Computed values

When gaseous Al(OEt)3 (name: triethoxoaluminium) is calculated with G0W0@ωB97X-D3(BJ)//ωB97X-D3(BJ), the ionisation energy of occupied level 1, counted from the highest, degenerate levels grouped is 10.5 eV.

We ran G0W0@ωB97X-D3(BJ)//ωB97X-D3(BJ) on gaseous PbH3 (name: lead trihydride) (remark: not checked against measurements) and found that its ionisation energy of occupied level 1, counted from the highest, degenerate levels grouped is 8.4 eV, its ionisation energy of occupied level 2, counted from the highest, degenerate levels grouped is 11.2 eV, its ionisation energy of occupied level 3, counted from the highest, degenerate levels grouped is 11.7 eV, its ionisation energy of occupied level 4, counted from the highest, degenerate levels grouped is 17.2 eV and its ionisation energy of occupied level 5, counted from the highest, degenerate levels grouped is 17.9 eV.

When gaseous ZrCl2(NMe2)2 (name: dichlorobis(dimethylamido)zirconium) is calculated with G0W0@ωB97X-D3(BJ)//ωB97X-D3(BJ) (remark: not checked against measurements), the ionisation energy of occupied level 1, counted from the highest, degenerate levels grouped is 8.9 eV, the ionisation energy of occupied level 2, counted from the highest, degenerate levels grouped is 9.1 eV, the ionisation energy of occupied level 3, counted from the highest, degenerate levels grouped is 11.1 eV, the ionisation energy of occupied level 4, counted from the highest, degenerate levels grouped is 11.1 eV, the ionisation energy of occupied level 5, counted from the highest, degenerate levels grouped is 11.4 eV and the ionisation energy of occupied level 6, counted from the highest, degenerate levels grouped is 11.5 eV.

We ran G0W0@ωB97X-D3(BJ)//ωB97X-D3(BJ) on gaseous RhMeCl2 (name: dichloro(methyl)rhodium) (remark: not checked against measurements; a ground state's spin is unsure) and found that its ionisation energy of occupied level 1, counted from the highest, degenerate levels grouped is 9.8 eV, its ionisation energy of occupied level 2, counted from the highest, degenerate levels grouped is 10.4 eV, its ionisation energy of occupied level 3, counted from the highest, degenerate levels grouped is 10.5 eV, its ionisation energy of occupied level 4, counted from the highest, degenerate levels grouped is 10.8 eV, its ionisation energy of occupied level 5, counted from the highest, degenerate levels grouped is 11.3 eV and its ionisation energy of occupied level 6, counted from the highest, degenerate levels grouped is 11.5 eV.

When gaseous WF3Cl2 (name: dichlorotrifluorotungsten) is calculated with G0W0@ωB97X-D3(BJ)//ωB97X-D3(BJ) (remark: not checked against measurements), the ionisation energy of occupied level 1, counted from the highest, degenerate levels grouped is 9.2 eV, the ionisation energy of occupied level 2, counted from the highest, degenerate levels grouped is 11.9 eV, the ionisation energy of occupied level 3, counted from the highest, degenerate levels grouped is 12.3 eV, the ionisation energy of occupied level 4, counted from the highest, degenerate levels grouped is 13.1 eV, the ionisation energy of occupied level 5, counted from the highest, degenerate levels grouped is 13.4 eV and the ionisation energy of occupied level 6, counted from the highest, degenerate levels grouped is 13.4 eV.

When gaseous MoCl4(NEt2) (name: tetrachloro(diethylamido)molybdenum) is calculated with G0W0@ωB97X-D3(BJ)//ωB97X-D3(BJ) (remark: not checked against measurements), the ionisation energy of occupied level 1, counted from the highest, degenerate levels grouped is 8.7 eV, the ionisation energy of occupied level 2, counted from the highest, degenerate levels grouped is 10.0 eV, the ionisation energy of occupied level 3, counted from the highest, degenerate levels grouped is 10.0 eV, the ionisation energy of occupied level 4, counted from the highest, degenerate levels grouped is 10.3 eV, the ionisation energy of occupied level 5, counted from the highest, degenerate levels grouped is 10.7 eV and the ionisation energy of occupied level 6, counted from the highest, degenerate levels grouped is 10.7 eV.

When gaseous TaF (name: tantalum monofluoride) is calculated with G0W0@ωB97X-D3(BJ)//ωB97X-D3(BJ) (remark: not checked against measurements), the ionisation energy of occupied level 1, counted from the highest, degenerate levels grouped is 7.2 eV, the ionisation energy of occupied level 2, counted from the highest, degenerate levels grouped is 7.8 eV, the ionisation energy of occupied level 3, counted from the highest, degenerate levels grouped is 8.5 eV, the ionisation energy of occupied level 4, counted from the highest, degenerate levels grouped is 16.0 eV, the ionisation energy of occupied level 5, counted from the highest, degenerate levels grouped is 16.8 eV and the ionisation energy of occupied level 6, counted from the highest, degenerate levels grouped is 36.5 eV.

We ran G0W0@ωB97X-D3(BJ)//ωB97X-D3(BJ) on gaseous Bi(SH) (name: (sulfanyl)bismuth) (remark: not checked against measurements) and found that its ionisation energy of occupied level 1, counted from the highest, degenerate levels grouped is 7.8 eV, its ionisation energy of occupied level 2, counted from the highest, degenerate levels grouped is 8.5 eV, its ionisation energy of occupied level 3, counted from the highest, degenerate levels grouped is 9.6 eV, its ionisation energy of occupied level 4, counted from the highest, degenerate levels grouped is 10.4 eV, its ionisation energy of occupied level 5, counted from the highest, degenerate levels grouped is 10.8 eV and its ionisation energy of occupied level 6, counted from the highest, degenerate levels grouped is 13.5 eV.